## Sc₃NiAl₅ (space group P31m, #157), neutral Al vacancy (V_Al) (9-fold site), 27-atom cell, from the pure elements
AM05 results
remark: doubtful: it includes the strain energy of another functional's geometry
defect formation energy: 1.75 eV

## WVS₃Se (space group P3m1, #156), neutral Se self-interstitial (Seᵢ), 36-atom cell, from the pure elements
rVV10 results
defect formation energy: 1.98 eV

## Zr₅Sn₃S (space group P6₃/mcm, #193), neutral Sn self-interstitial (Snᵢ), 36-atom cell, from the pure elements
HSE06 results
remark: doubtful: it includes the strain energy of another functional's geometry
defect formation energy: 5.47 eV

## CaCd₃O₄ (space group P4/mmm, #123), neutral Cd vacancy (V_Cd) (site 2 of 2), 32-atom cell, from the pure elements
PBEsol results
defect formation energy: 4.15 eV

## InGa3PAs3 (space group Pmm2), neutral Ga vacancy (next to 4 As), 32-atom cell, from the pure elements
r2SCAN+D4 results
defect formation energy: 3.86 eV

## Sc3FeGa3Sn2 (space group P-62m), neutral Ga-on-Sc antisite, 27-atom cell, from the pure elements
PBEsol results
defect formation energy: 2.09 eV

## Ca₃Ag₃As₂Sb (space group P31m, #157), neutral antisite Ag on the Ca sublattice (Ag_Ca), 27-atom cell, from the pure elements
HSE06 results
remark: doubtful: it includes the strain energy of another functional's geometry
defect formation energy: 2.96 eV

## HfZr2NbTe8 (space group P-1), neutral Te vacancy (site 2 of 4), 24-atom cell, from the pure elements
PET-OMAD-S (machine-learned potential) results
remark: doubtful: it includes the strain energy of another functional's geometry
defect formation energy: 2.69 eV

## In₃Al₃P₄As₂ (space group P3m1, #156), neutral P vacancy (V_P) (site 3 of 4), 36-atom cell, from the pure elements
r2SCAN results
defect formation energy: 3.93 eV

## ScBi₃O₆ (space group P2₁/c, #14), neutral Bi vacancy (V_Bi) (6-fold site), 40-atom cell, from the pure elements
LDA results
remark: doubtful: it includes the strain energy of another functional's geometry
defect formation energy: 3.88 eV

## Cs₂IrClBr₅ (space group I4mm, #107), neutral Br vacancy (V_Br) (site 1 of 2), 36-atom cell, from the pure elements
HSE06 results
remark: doubtful: it includes the strain energy of another functional's geometry
defect formation energy: 1.16 eV

## ScPdP (space group Pnma, #62), neutral antisite Pd on the Sc sublattice (Pd_Sc), 24-atom cell, from the pure elements
PET-MAD-S 1.6+D3(BJ) (machine-learned potential) results
defect formation energy: 3.21 eV

## Rh₂Pt₉Au (space group P4/mmm, #123), neutral antisite Au on the Pt sublattice (Au_Pt) (site 3 of 4), 24-atom cell, from the pure elements
r2SCAN results
defect formation energy: 0.41 eV

## HfTi₄Al₂C₃ (space group R3̄m, #166), neutral Al vacancy (V_Al), 40-atom cell, from the pure elements
r2SCAN results
defect formation energy: 2.88 eV

## YAuSi (space group P6₃mc, #186), neutral Y vacancy (V_Y), 24-atom cell, from the pure elements
r2SCAN results
defect formation energy: 4.25 eV

## Ca₂AgGa₅ (space group P2₁/m, #11), neutral C at an interstitial site (Cᵢ), 32-atom cell, from the pure elements
MS-B86bl results
remark: doubtful: it includes the strain energy of another functional's geometry
defect formation energy: 2.95 eV

## Sc4Ga3Ge (space group Pmm2), neutral Sc-on-Ga antisite (site 1 of 3), 32-atom cell, from the pure elements
r2SCAN results
defect formation energy: 2.53 eV

## Sr2RuGaN (space group P4/mmm), neutral N-on-Ga antisite, 30-atom cell, from the pure elements
HSE06 results
remark: doubtful: it includes the strain energy of another functional's geometry
defect formation energy: 2.12 eV

## Nb₆CP₂ (space group C2/m, #12), neutral Nb vacancy (V_Nb) (15-fold site), 27-atom cell, from the pure elements
r2SCAN results
defect formation energy: 2.87 eV

## Mg₈Au₃Bi₂ (space group Cmmm, #65), neutral Au vacancy (V_Au) (12-fold site), 26-atom cell, from the pure elements
r2SCAN+rVV10 results
defect formation energy: 1.02 eV

## Pb₆Cd₂SeTe₇ (space group Pm, #6), neutral Cd vacancy (V_Cd) (next to 6 Te), 32-atom cell, from the pure elements
PBEsol results
remark: doubtful
defect formation energy: 1.45 eV

## Nb₂VWC₃ (space group R3m, #160), neutral antisite Nb on the W sublattice (Nb_W), 28-atom cell, from the pure elements
PBEsol results
defect formation energy: -1.61 eV

## KThCuS3 (space group Cmcm), neutral Th vacancy, 36-atom cell, from the pure elements
HSE06 results
remark: doubtful: it includes the strain energy of another functional's geometry
defect formation energy: 10.99 eV

## Ti₃VC₃ (space group Cmcm, #63), neutral Ti vacancy (Vac_Ti) (site 2 of 2), 28-atom cell, from the pure elements
PET-OMat-S (machine-learned potential) results
defect formation energy: 6.51 eV

## CuO (copper(II) oxide) (space group I4/m, #87), neutral Cu vacancy (V_Cu), 32-atom cell, O-rich
HSE06 results
remark: doubtful: it includes the strain energy of another functional's geometry
defect formation energy: 0.01 eV

## RuRhAl₁₂ (space group Amm2, #38), neutral antisite Rh on the Al sublattice (Rh_Al) (next to 10 Al and 1 Ru), 28-atom cell, from the pure elements
PBEsol results
defect formation energy: -2.12 eV

## Ca₂Zn₄AlGe₃ (space group P4̄m2, #115), neutral antisite Ge on the Al sublattice (Ge_Al), 40-atom cell, from the pure elements
r2SCAN results
defect formation energy: 0.18 eV

## LiLa2FeO6 (space group R-3), neutral La vacancy, 40-atom cell, from the pure elements
PBEsol results
remark: not the ground state
defect formation energy: 12.81 eV

## Sc₄SbTe₃ (space group Cmmm, #65), neutral Sb vacancy (V_Sb), 32-atom cell, from the pure elements
PET-OMat-S (machine-learned potential) results
defect formation energy: 2.47 eV

## ZrGe₅N₈ (space group I4̄, #82), neutral N vacancy (V_N) (next to 3 Ge), 28-atom cell, from the pure elements
PBEsol results
defect formation energy: 2.34 eV

## CuIn₄ (space group C2/m, #12), neutral Cu vacancy (V_Cu), 30-atom cell, In-rich
HSE06 results
remark: doubtful: it includes the strain energy of another functional's geometry
defect formation energy: 0.57 eV

## Hf2SnGeO8 (space group Pmmm), neutral Hf vacancy (site 2 of 3), 24-atom cell, from the pure elements
LDA results
remark: doubtful: it includes the strain energy of another functional's geometry
defect formation energy: 17.73 eV